{"formula": "Pt2IrNiSi4", "sg": "Pm, No. 6", "xc": "MACE-MPA-0 (machine-learned potential)", "K0 [GPa]": 190}
{"formula": "HfTiN", "sg": "Pmn2_1, No. 31", "xc": "PET-OMAD-S (machine-learned potential)", "K0 [GPa]": 178}
{"formula": "CuAgTa2O6", "sg": "R32, No. 155", "xc": "MACE-MPA-0 (machine-learned potential)", "K0 [GPa]": 185}
{"formula": "cinnabar-type CdTe", "case": "at the lattice parameters of HgTe", "xc": "SevenNet-0 (machine-learned potential)", "remark": "doubtful", "K0 [GPa]": 36, "measured": "unstrained CdTe (F-43m): bulk modulus = 42.9 GPa"}
{"formula": "NiCdIn8", "sg": "C222", "xc": "PET-OMat-S (machine-learned potential)", "K0 [GPa]": 39}
{"formula": "PtCu3Sn4", "sg": "P2/m, No. 10", "xc": "PET-OMAD-S (machine-learned potential)", "K0 [GPa]": 95}
{"formula": "YGaAl2N4", "sg": "P2/m", "xc": "SevenNet-l3i5 (machine-learned potential)", "K0 [GPa]": 214}
{"formula": "Li3CrS4", "sg": "P-43m, No. 215", "xc": "DFT (r2SCAN)", "K0 [GPa]": 13}